Q: What does PBEsol + Landauer transport give for the fcc Ir Σ3(112)[1-10] symmetric tilt GB with Mg solute (sitting substitutionally on Ir positions, solute excess counted as 5.52 solute atoms per nm²) (remark: the same calculation in r2SCAN missed its lab check on pure metals' clean boundaries; may not be converged)?
A: The RA_doped − RA_clean is 0.488 fΩ m², the resistance-area product is 1.05 fΩ m², the mean probability of electron backscattering at the interface is 67.9 % and the G/A (Landauer) is 0.6464 ×10¹⁵ S/m².

Q: What does r2SCAN on r2SCAN+rVV10 geometries give for the adsorbed product of the step O-H* + MnCp2 → O-Mn(C5H5)* + CpH on (101) face of alpha-cristobalite SiO2 carrying 4.9 hydroxyls per square nanometre as single silanols (at a coverage of 0.61/nm²) (remark: the product may have lower forms)?
A: The ΔVL on adsorption with respect to the adsorbate-free substrate is -0.08 eV.

Q: What does HSE06 give for antisite N on the B sublattice in h-boron nitride in No. 194 (M_tot = 0 μ_B at q = 0, M_tot = 1 μ_B at q = -1) (remark: a lower electronic state was found; the same atoms are lower as another defect; one vibration describes it poorly; such barriers missed their lab check, and real ones can be far lower)?
A: The ΔEb for electron capture, q = 0 (classical, from potential energy curves along the configuration coordinate) is 0.58 eV.

Task: estimate the LAK on r2SCAN geometries result for rutile GeO2 (P42/mnm) with Ce/(Ce+Ge) = 4.17% (1.5×10²¹ cm⁻³) (neutral dopants repeated periodically, r2SCAN lattice constants of the undoped host, site symmetry mmm (D2h), SOC neglected) (remark: not checked against measurements; another form is close in energy, and other methods may prefer it).
Answer: calculated mean energy of the second-lowest Ce f level in the gap (above the valence band edge) 3.09 eV, calculated bottom of the second-lowest Ce f level in the gap (above the valence band edge) 3.02 eV, calculated top of the second-lowest Ce f level in the gap (above the valence band edge) 3.16 eV, filling of the second-lowest Ce f level in the gap 0.0 % and share on Ce of the second-lowest Ce f level in the gap 97 %

Q: What does PBEsol on r2SCAN+rVV10 geometries give for perovskite BaTiO3 with 1 Ti replaced by Mg and 2 Ba by La in a supercell of 8 formula units (stress-free monoclinic Cm phase, most stable ordering found, pseudocubic frame with a ≤ b ≤ c) (remark: not checked against measurements)?
A: The average Born effective charge of Ba along the a axis is 2.80 e, the average Z*bb(Ba) is 2.85 e, the mean cc component of the Born effective charge tensor of Ba is 2.85 e, the average Born effective charge of La along the a axis is 4.44 e, the average Z*bb(La) is 4.19 e and the mean cc component of the Born effective charge tensor of La is 4.19 e.

Q: What does DLPNO-CCSD(T)/CBS//B3LYP-D4 plus ωB97M-V/SMD solvation give for the aqueous reaction H2O2 + GeF(OH)(SiH3)2 → H2O + GeF(OH)(SiH3)(OSiH3) (undissociated molecules at 1 mol/L in pure water, no explicit solvent) (remark: checked against only a few measurements)?
A: The free-energy change ΔG from reactants to products at 25 °C is -464.5 kJ mol⁻¹.

Task: estimate the DLPNO-CCSD(T)/CBS//B3LYP-D4 plus ωB97M-V/SMD solvation result for the aqueous hydrolysis of the silicon model compound Si(SiH3)F2-SiH3 at the Si-Si bond (1 M etchant, no further explicit water, direct path not via an adduct) (remark: this method missed its lab check).
Answer: ΔG of the reactant complex vs. separated reactants (25 °C) 14.4 kJ mol⁻¹, Gibbs energy of the transition state relative to the separated reactants (Si-O forming, Si-Si breaking and H transfer, 25 °C) 151.6 kJ mol⁻¹ and Gibbs energy ΔG of the post-reactive complex relative to the reactants at infinite separation (25 °C) -100.9 kJ mol⁻¹

Q: What does r2SCAN molecular dynamics give for the recoil ejection of ZnBr from the surface of rearranged form of amorphous InGaZnO4 with OH, then modified (OH replaced by Br: 6.9 per nm²) (kick along the outward normal to the group ZnBr as a whole with ligands that it shared with its neighbours, which has 2 Zn-O, 1 Zn-Br, 1 Br-In and 1 Br-Zn bonds to the surface and whose Zn lies 1.66 Å below the highest atom, 1.16 nm² cell at 0 K) (remark: not checked against measurements; may be off, as the trajectory didn't conserve energy well; it passes close to another atom; a learned potential made the glass; the threshold for a recoil of one of its atoms alone could be quite different)?
A: The recoil threshold Eth, Zn removed as ZnBr2 is 4.53 eV.

Task: estimate the RPBE ΔSCF on r2SCAN+rVV10 geometries result for a Cl atom (in Cl5W; bonded to W; Cl-W 2.27 Å; one of 2 alike) of reacted WCl6 (split into Cl5W (on Co and Si) and Cl (on Si)) on clean Si-Co-Si trilayer-terminated CoSi2(111) (at a coverage of 0.91/nm²) (remark: its lab check passed, but had no case like this; other products may be lower).
Answer: Cl 2p3/2 binding energy (referenced to the Fermi level, calibrated to one measured line) 198.07 eV

Q: What does HSE06 give for an O vacancy with added 2 H near the interface of amorphous La2O3 on amorphous SiO2 (1.6 Å into the amorphous SiO2 from interface 1) (remark: one site in one model; the passivant doesn't stay bonded at the defect; its depth differs with its charge)?
A: The total spin magnetization in charge state +2 is 0.00 μB.

Task: estimate the r2SCAN on r2SCAN+rVV10 geometries result for a C atom (bonded to 3 H and N; 5.4 Å above the adsorbate-free surface's top heavy atom; one of 4 alike) of intact adsorbed HfCp(NMe2)3 on hydroxylated anatase TiO2(001) slab with 4.7 terminally bound OH per nm² of surface (at a coverage of 0.78/nm²) (remark: the real surface's full reconstruction is left out; at best metastable, as a reacted form is lower).
Answer: Bader charge on C in the ground state 0.38 e, Bader charge on C in the core-hole state, including the charge of the hole -0.75 e, Bader electrons gained by the adsorbate upon core-hole creation (overestimates the charge transfer) 0.11 and difference between the highest and lowest initial-state C 1s shifts of like atoms 0.27 eV

Q: What does HSE06 give for a defect pair of a lattice vacancy and a Sb substitutional in germanium (Ge) (at the measured lattice, charge -2, spin 1/2, about Cs symmetry, nucleus: Ge with 4 Ge at 2.45 to 2.49 Å, 4.3 Å from the atom with the most spin, mean of 2 alike) (remark: probably depends on the cell's size; the isotropic part lacks core polarization)?
A: The ⁷³Ge isotropic HF parameter a is -7.91 MHz and the ⁷³Ge anisotropic hf coupling A_aniso (A∥ = A_iso + 2A_aniso) is -2.12 MHz.

Q: What does RPBE//rev-vdW-DF2 give for the reaction SiCl* + H* → HCl* + Si* on Si/Ti-terminated Ti5Si3(0001) (remark: not checked against measurements; the program warned about an electronic state)?
A: The ΔE_rxn (species adsorbed separately) is 2.06 eV.

Task: estimate the LAK on r2SCAN geometries result for an In atom (bonded to 5 O and 1 H; to 6 O without the defect; 2.02 Å from the defect) at an O vacancy with one H 4.3 Å away (charge -1; as H on metal; the missing O was bonded to 2 In and 2 Zn; the metals nearest to the vacant site are In at 1.7 Å, Zn at 1.9 Å, Zn at 2.0 Å, Zn at 2.6 Å and Zn at 3.3 Å) in amorphous oxide with a metal composition of In:Ga:Zn = 1:1:2 (remark: such values missed their lab check, which had only other elements; a learned potential made the glass; it may ionize in a larger cell; metals trap two of the electrons, and in HSE06 such forms are almost never as stable as charge +1; includes a lasting rearrangement of the glass).
Answer: C_Q (e²qQ/h) of ¹¹⁵In 198 MHz

Q: What does B3LYP-D4/C-PCM with no outer waters give for [CoBr2(H2O)4] dissolved in water (octahedral, S = 3/2)?
A: The O–H bond length for the most positively charged H is 0.971 Å, the ZPE correction is 259.6 kJ mol⁻¹ and the ligancy of Co is 6.

Task: estimate the optB88-vdW on rev-vdW-DF2 geometries result for an ordered monolayer of the sulfonic acid C12H26O3S (R-SO3H → RSO3* + H*, R = dodecyl, H* on a surface anion) on bare tetragonal SrTiO3(001), SrO-ended (1-molecule cell, 3.3 molecules/nm²) (remark: this kind of calculation missed its lab check; such changes were mostly too negative).
Answer: work function change upon coating (vacuum level shift, no band bending) 1.19 eV

Task: estimate the LDA on r2SCAN+rVV10 geometries result for Hf substituting for Zn at the 180° domain wall on (21-30) in wurtzite ZnO (IDB* with kinks 2.5 u.c. apart, migration step = shift of the existing kinks, q = +2, A_wall = 89 Å² per defect) (remark: not checked against measurements).
Answer: pristine-wall migration barrier for the same area of wall 0.524 eV

Q: What does r2SCAN with a full core hole give for an O atom (neighbours Zn at 1.86 Å (which has 4 O), Zn at 1.90 Å (4 O), Zn at 1.90 Å (4 O)) in amorphous In-Zn oxide (In:Zn = 1:2) (defect-free, quenched sample 6, 1 eV broadening, energy scale calibrated to ZnO's measured peak) (remark: not checked against measurements; a learned potential made the glass)?
A: The absolute height of the 1st of 3 peaks in the oxygen K-edge absorption spectrum is 0.90 Mb, the O K-edge XANES peak height (absolute cross section, 2nd of 3 peaks) is 0.77 Mb and the σ_abs at the 3rd of 3 O K-edge peaks is 0.55 Mb.

Task: estimate the RPBE//r2SCAN+rVV10 result for the removal of one surface atom as Ti(g) on rearranged bare C54-TiSi2(001) carrying 3.8 adsorbed O per nm² (surface unit cell of 1.57 nm²) (remark: not checked against measurements; a rebuilt layer, which a real surface needn't reach; an upper bound).
Answer: E_rem, lowest value among the sites found, any ligands sourced from the surface 6.88 eV

Q: What does r2SCAN ΔSCF on r2SCAN+rVV10 geometries give for a surface Co atom (bonded to 9 Co, and to I of the adsorbate; level with the adsorbate-free surface's top heavy atom; one of 7 alike) beside intact adsorbed HfI4 on bare Co(0001) (coverage 1.19 per nm²) (remark: its lab check passed, but had no case like this; its calibration, in a metal, may not carry over; about the mean of a spin-split line)?
A: The Co 2p3/2 binding energy (referenced to the Fermi level, calibrated to one measured line) is 778.27 eV.

Q: What does LDA give for wurtzite ZnO alloyed with Be at 25% of the cation sites (uniform switching path through layered-hexagonal, (0001) film, ε_biax = -1%, one quasirandom Zn36Be12O48 cell) (remark: not checked against measurements)?
A: The ferroelectric switching barrier is 288.6 meV per formula unit, the energy of the switched state relative to the initial state, with the dopant sites unchanged is -3.0 meV per formula unit and the switched charge density along c divided by two (Ps) is 99.6 μC/cm2.

Task: estimate the r2SCAN with HSE06 band edges result for C on In's site in InAl3As4 in P-43m (an ordered alloy) (remark: this method missed its lab check on levels).
Answer: zero-phonon transition energy for hole capture by the q = 0 defect 1.30 eV, relaxation energy for hole capture in charge state 0 0.16 eV, average phonon energy for hole capture in charge state 0 31 meV, lower-bound Huang-Rhys factor for capture of a hole by the defect with charge 0 5.1, classical energy barrier for hole capture by multiphonon emission at charge 0 2.04 eV and emission linewidth at 300 K for hole capture by the 0 charge state 0.23 eV

Q: What does r2SCAN+rVV10 give for a monolayer of SnS2 atop a polar Ga2Se3 monolayer isostructural with α-In2Se3 (1×1/1×1 stacking, polar layer strained to match, polarization pointing toward SnS2 on its tetrahedral side) (remark: not checked against measurements; rough, as the gap is nearly or fully closed)?
A: The electrostatic potential offset of the upper vacuum from the lower vacuum is 0.899 V.

Task: estimate the optB88-vdW//rev-vdW-DF2 result for MoOI3* on Si-terminated Mo5Si3(110) (remark: the same calculation in rev-vdW-DF2 missed its lab check).
Answer: adsorbate binding energy (negative = attractive) -3.96 eV and E_form using solid Mo and HI, H2O and H2 gases as references -5.03 eV